Formula  System  Theory  Remark  Result
amorphous SrTiO3  reaction Ti-O + H2 → Ti-H + H-O of one molecule with one Ti-O bond, at one 1.8 Å bond picked as typical, with the attacked Ti bonded to 4 O, and the leaving O to 1 Ti and 4 Sr at angles of 83°, 86°, 106° and 120° to the bond  transition-state theory on r2SCAN+rVV10  not checked against measurements; a learned potential made the glass; other bonds change too; may be several orders of magnitude too high; the search is unsure in glasses with a metal; reducing the cations instead may be far more favourable; the attacked bond doesn't fully break; no tunnelling or back reaction  log10 rate coefficient (s⁻¹, molecule already at the bond, 25 °C) -19.5; common logarithm of the rate per bond in s⁻¹ at sorption equilibrium with 1 bar of gas at 25 °C -23.7
glassy La₂Si₂O₇  reaction La-O + NH3 → La-NH2 + H-O of one molecule with one La-O bond, at one 2.16 Å bond selected for low transition-state and product energies, attacked La coordinated by 6 O, leaving O by 3 La, La–O–La angles of 127° and 138° to the breaking bond  transition-state theory on r2SCAN+rVV10  not checked against measurements; a learned potential made the glass; may be several orders of magnitude too high; the search is unsure in glasses with a metal; rough, as the saddle's unstable mode wasn't resolved; the attacked bond doesn't fully break; no tunnelling or back reaction  log10 rate coefficient (s⁻¹, molecule already at the bond, 25 °C) -3.2; common logarithm of the rate per bond in s⁻¹ at sorption equilibrium with 1 bar of gas at 25 °C -3.2
inward hopping of C at the Al termination of NiAl(100)  C at 1.5 at./nm², from its strongest binding site on the surface to its strongest within 2.15 Å below it  rev-vdW-DF2 + harmonic transition-state theory  not checked against measurements; the saddle leads to a state with a displaced host atom  base-10 logarithm of the rate constant in s⁻¹ at 200 °C -8.6; base-10 logarithm of the rate constant in s⁻¹ at 300 °C -4.8; base-10 logarithm of the rate constant in s⁻¹ at 400 °C -2.0
B migration (outward) at NiSi₂(111) (Si termination)  2.0 B/nm², subsurface (≤ 2.58 Å deep) → surface, most stable site of each  RPBE + harmonic transition-state theory on rescaled rev-vdW-DF2 geometries and vibrations  not checked against measurements; a host atom moved far off its site; metastable, as a structure with a displaced host atom lies lower; a lower route may have been missed; a lower minimum on the inner side makes the barrier from there higher; rough, as the saddle is mainly a motion of other atoms; the saddle leads to a state with a displaced host atom  base-10 logarithm of the rate constant in s⁻¹ at 200 °C 9.9; base-10 logarithm of the rate constant in s⁻¹ at 300 °C 10.4; base-10 logarithm of the rate constant in s⁻¹ at 400 °C 10.8
outward diffusion of H at the Si/Ti-terminated TiSi(210) surface  axes b < c < a, the most weakly bound atom of an adsorbed layer of 10.3 H atoms/nm² (10 per cell), with the others left on the surface, from its most stable site up to 2.15 Å deep to that on the surface, no tunneling  rev-vdW-DF2 + harmonic transition-state theory  not checked against measurements; the saddle leads to a state with another adatom moved  base-10 logarithm of the rate constant in s⁻¹ at 200 °C 6.3; base-10 logarithm of the rate constant in s⁻¹ at 300 °C 7.5; base-10 logarithm of the rate constant in s⁻¹ at 400 °C 8.4
inward hopping of S at the Si termination of CoSi₂(111)  S at 2.0 at./nm², from its strongest binding site on the surface to its strongest within 2.58 Å below it  RPBE + harmonic transition-state theory on rescaled rev-vdW-DF2 geometries and vibrations  not checked against measurements; the thin clean slab is slightly more stable with its upper planes slid; a lower route may have been missed; the saddle leads to a state with a displaced host atom  base-10 logarithm of the rate constant in s⁻¹ at 200 °C -35.7; base-10 logarithm of the rate constant in s⁻¹ at 300 °C -27.3; base-10 logarithm of the rate constant in s⁻¹ at 400 °C -21.5
inward hopping of F at the Si termination of Mo₃Si(110)  initial state: most stable surface site, final state: most stable subsurface site down to 2.15 Å, moving atom: the most weakly adsorbed of 7 F per cell (10.3 nm⁻²), others remain adsorbed  rev-vdW-DF2 + harmonic transition-state theory  not checked against measurements; metastable, as a structure with another adatom moved lies lower; the saddle leads to a state with another adatom moved  base-10 logarithm of the rate constant in s⁻¹ at 200 °C -41.3; base-10 logarithm of the rate constant in s⁻¹ at 300 °C -31.9; base-10 logarithm of the rate constant in s⁻¹ at 400 °C -25.4
B diffusing outward at the Al-terminated γ-phase TiAl(110) surface  indices of the four-atom cell, 1.5 B atoms/nm², from its most stable site up to 2.15 Å deep to that on the surface  BEEF-vdW + harmonic transition-state theory on rescaled rev-vdW-DF2 geometries and vibrations  not checked against measurements  base-10 logarithm of the rate constant in s⁻¹ at 200 °C -5.0; base-10 logarithm of the rate constant in s⁻¹ at 300 °C -1.8; base-10 logarithm of the rate constant in s⁻¹ at 400 °C 0.4